Computed values

formula & symmetry & system & theory & lattice constant a [Å] & lattice constant c [Å] & mean distance from the doped site to its 14 nearest neighbours [Å] & change in volume per atom [%] \\
\hline
BaCa2LaAg4 & R-3m & K substituting for Ba, 1 in 4 & DFT (r2SCAN) & 5.373 & 26.83 & 3.587 & -0.620 \\